First-principles data

## monoclinic KRbCd2Rh2Cl12 (#5)
r2SCAN meta-GGA results
theoretical density: 3.144 g cm⁻³
average nearest-neighbor distance ⟨d_NN⟩: 2.476 Å
a: 15.52 Å
b lattice parameter: 11.28 Å
c: 6.514 Å
cell angle beta (conventional cell): 114.7 deg

## tetragonal TaMoRh2 (#123), pressure: 7.5 GPa
DFT (PBEsol) results
mean density of states in a window of roughly ±0.4 eV centred on E_F: 0.685 states/eV per atom

## rhombohedral Y3ScO6 (#148), biaxially strained by +2.25% in the (10-10) plane
HSE06 hybrid DFT results
atomic volume: 14.4 Å3/atom

## tetragonal Sc6AlN7 (#139), pressure: 3 GPa
DFT (PBEsol) results
atomic volume: 10.7 Å3/atom

## tetragonal AgAuGa2Se4 (#82), uniaxial [100] strain of +1.5%
HSE06 hybrid DFT results
c: 11.10 Å
theoretical density: 6.341 g cm⁻³
average nearest-neighbor distance ⟨d_NN⟩: 2.482 Å
shortest Ag nearest-neighbour distance: 2.655 Å
distance from Ag to its farthest first-shell neighbor: 2.656 Å
mean transverse normal strain: -0.598 %

## Ti2CSb (P63/mmc)
DFT (PBEsol) results
mean density of states in a window of roughly ±0.2 eV centred on E_F: 0.666 states/eV per atom
VRH shear modulus G: 62.94 GPa
modulus of elasticity (Hill average): 165.8 GPa
elastic modulus C11: 217.9 GPa
elastic modulus C12: 152.0 GPa
elastic modulus C13: 92.77 GPa

## Mg3LuTi2N3O3 (C2/m)
r2SCAN meta-GGA results
average Ti-site bond length (6 nearest neighbors): 2.148 Å

## monoclinic SnGe2S4Te2 (#8)
r2SCAN+rVV10 results
atomic volume: 23.7 Å3/atom

## tetragonal WGe2 (#139), biaxially strained by +1.2% in the (001) plane
HSE06 hybrid DFT results
calculated VBM–CBM gap: 0.00 eV

## tetragonal Sc3AuIn2 (#123)
DFT (PBEsol) results
mean density of states in a window of roughly ±0.2 eV centred on E_F: 0.918 states/eV per atom

## orthorhombic Nb5In3 (#65)
DFT (PBEsol) results
Debye temperature Θ_D from the average sound velocity: 320.8 K

## orthorhombic Pt3AgCu2Al2 (#47)
EAM (force field) results
remark: doubtful: it relaxed to a cell whose proportions differ from the given one's by over 8%
VRH shear modulus G: 58.28 GPa
modulus of elasticity (Hill average): 157.6 GPa
VRH Poisson's ratio: 0.352
longitudinal sound velocity v_l (polycrystalline): 4.484 km s⁻¹
speed of sound (shear waves, polycrystal): 2.140 km s⁻¹
Debye temperature Θ_D from the average sound velocity: 295.5 K

## orthorhombic V2Pt3 (#71), (100) in-plane biaxial strain of +3%, no out-of-plane cell relaxation
OFR2 results
calculated VBM–CBM gap: 0.00 eV

## orthorhombic Mo3SiC (#63)
optB88-vdW results
remark: doubtful: it includes the strain energy of another functional's geometry
formation energy: -0.17 eV atom⁻¹

## tetragonal PbNbNO2 (#123), pressure: 3 GPa
HSE06 hybrid DFT results
calculated VBM–CBM gap: 0.52 eV

## orthorhombic Ca2Mg2SiGe (#31)
HSE06 hybrid DFT results
atomic volume: 23.0 Å3/atom